Computed values

According to PET-OMAD-S (machine-learned potential), Ir2PbGe (iridium lead germanide) in Pmc21, #26 (remark: doubtful: the cell and its end members may not have kept one structure) has a mixing energy relative to IrGe and IrPb in the Pnma structure of 100.1 meV per atom.